Calculated properties

formula, case, method, remark, quadrupole coupling C_Q of ¹⁷O [MHz]
amorphous InGaZnO4, "O atom (bonded to 1 In, 1 Ga and 1 Zn; 3.22 Å from the defect) at an O vacancy with one H 2.2 Å away (charge -1; as H on metal; the missing O was bonded to 1 Ga and 2 Zn; the metals nearest to the vacant site are Zn at 1.6 Å, Ga at 1.7 Å, Zn at 1.7 Å, Zn at 2.7 Å and Zn at 3.3 Å)", LAK on r²SCAN geometries, "such values missed their lab check; a learned potential made the glass; it may ionize in a larger cell; metals trap two of the electrons, and in HSE06 such forms are almost never as stable as charge +1", 4.03
Ga-Zn-O in the amorphous phase (Ga:Zn at. ratio 5:1), "O atom (bonded to 2 Ga and 1 Zn; to 3 Ga and 1 Zn without the defect; 3.84 Å from the defect) at an O vacancy with one H 2.8 Å away (charge -1; as H on metal; the missing O was bonded to 3 Ga; the metals nearest to the vacant site are Ga at 1.5 Å, Ga at 1.6 Å, Ga at 2.3 Å, Ga at 2.9 Å and Ga at 3.1 Å)", LAK on r²SCAN geometries, such values missed their lab check; a learned potential made the glass; metals trap two of the electrons, 4.99